ZrCl₄ adsorbed on amorphous HfO₂ with 6.7 F per nm², coverage 0.84 per nm², intact; r2SCAN+rVV10 (remark: one small patch, and a learned potential made the glass; the surface is metastable, as it has a lower form; a bond of the surface opens); shortest Cl-Hf bond length between adsorbate and surface: 2.78 Å; shortest Zr-F bond length between adsorbate and surface: 2.07 Å; largest change in zirconium-chlorine bond length on adsorption: 0.272 Å